Calculations on the gas-phase abstraction from the tin complex Sn(N(CH$_{3}$)$_{2}$)4 by CH$_{3}$, yielding Sn(CH$_{3}$NCH$_{2}$)(N(CH$_{3}$)$_{2}$)3 and CH$_{4}$ with ωB97X-D3(BJ) yield a Hirshfeld partial charge on the Sn atom of the first product of 0.67 e, a length of the newly formed C–H bond in the second product of 1.10 Å, a MBO of the newly formed C–H bond in product 2 of 1.00 and a Hirshfeld partial charge q(C) in the second product of -0.17 e.